Calculated properties

We ran PET-MAD-S 1.6 (machine-learned potential) on tetragonal AgCuZnGeS4 in I-4, #82 and found that its min. optical phonon freq. at Γ (imag. as negative) is 54.86 cm-1. When InAlSe2 in R3m is calculated with r²SCAN, the min. optical phonon freq. at Γ (imag. as negative) is 23.67 cm-1. We ran r²SCAN on Al4BP5 in I-4m2 and found that its min. optical phonon freq. at Γ (imag. as negative) is 107.2 cm-1, its lattice thermal conductivity (κxx + κyy + κzz)/3 at 300 K is 36.02 W m⁻¹ K⁻¹, its κL (⊥ c, 300 K) is 38.85 W m⁻¹ K⁻¹ and its isotopically pure lattice thermal conductivity κ_pure at 300 K, averaged over x, y and z is 36.16 W m⁻¹ K⁻¹. When triclinic Au2InAlS2Se2 in P1, #1 is calculated with GGA-PBEsol, the min. optical phonon freq. at Γ (imag. as negative) is 35.21 cm-1. We ran r²SCAN on rhombohedral thallium hexafluoroantimonate in R-3, #148 and found that its min. optical phonon freq. at Γ (imag. as negative) is 43.25 cm-1, its average high-frequency dielectric constant is 2.418, its long-wavelength index of refraction (isotropic average) is 1.555 and its signed birefringence (nε − nω) is 0.022. We ran r²SCAN on Rb3K3Hg3Te2Se in Imm2 and found that its min. optical phonon freq. at Γ (imag. as negative) is 16.17 cm-1, its average high-frequency dielectric constant is 5.667 and its long-wavelength index of refraction (isotropic average) is 2.381. We ran GFN1-xTB (tight binding) on WC-type zirconium monosulfide (+2% biaxial strain in the (10-10) plane, other dimensions held) and found that its min. optical phonon freq. at Γ (imag. as negative) is 151.2 cm-1. We ran HSE06 on rhombohedral KMgZnBO3Br2 in R3, #146 and found that its min. optical phonon freq. at Γ (imag. as negative) is 37.71 cm-1.